Simulation summary

* LaMnSbO6 (space group P312, no. 149): r2SCAN shear modulus 61 GPa, Young modulus 161 GPa
* Li2PtIn (space group F-43m): PBEsol shear modulus 24 GPa, Young modulus 66 GPa
* RuAuBe2 (space group Fm-3m, no. 225): r2SCAN+rVV10 shear modulus 117 GPa, Young modulus 296 GPa
* sodalite-type Sr4Al6O12Se: r2SCAN+rVV10 shear modulus 34 GPa, Young modulus 90 GPa
* Zr8C3N2 (space group C2/m, no. 12): r2SCAN shear modulus 97 GPa, Young modulus 243 GPa
* CuCr2O4 (space group I41/amd): r2SCAN+U shear modulus 83 GPa, Young modulus 216 GPa
* Suzuki-type Li6MgBr8 (space group Fm-3m): r2SCAN shear modulus 16 GPa, Young modulus 40 GPa
* Li3OCl (space group Pm-3m): r2SCAN shear modulus 44 GPa, Young modulus 104 GPa